Calculated properties

Ca₂Cs₂PAs (space group Pmma) was studied in MACE-MPA-0 (machine-learned potential), where its ΔE vs. P4mm order equals -4.091 meV atom⁻¹.